Computed values

* MgScAlO4 (space group P21/m): r²SCAN density 3.52 g/cm³, energy above competing phases 31 meV/atom, cohesive energy 6.35 eV/atom
* tricalcium uranate (space group #148): r²SCAN density 4.95 g/cm³, energy above competing phases -44 meV/atom, cohesive energy 6.30 eV/atom
* TiV2C3 (space group C2/m): r²SCAN density 5.55 g/cm³, energy above competing phases 44 meV/atom, cohesive energy 6.83 eV/atom, states at Fermi level 0.46 per eV per atom
* Ti2InC (space group #194): r²SCAN density 6.15 g/cm³, energy above competing phases -43 meV/atom, cohesive energy 5.63 eV/atom, states at Fermi level 0.28 per eV per atom; vs lab value: density = 6.2 g/cm³ (theoretical density from lattice parameters)
* BaPd2GeAs (space group #107): r²SCAN density 7.68 g/cm³, energy above competing phases 68 meV/atom, cohesive energy 4.16 eV/atom, states at Fermi level 0.54 per eV per atom
* CaHfSi2O7 (space group #5): r²SCAN density 4.74 g/cm³, energy above competing phases 1 meV/atom, cohesive energy 6.80 eV/atom
* Ta4CN (space group P-3m1): r²SCAN density 15.28 g/cm³, energy above competing phases 58 meV/atom, cohesive energy 8.19 eV/atom, states at Fermi level 0.38 per eV per atom
* La3CoGe3 (space group #12): r²SCAN density 6.72 g/cm³, energy above competing phases 58 meV/atom, cohesive energy 4.78 eV/atom, states at Fermi level 0.54 per eV per atom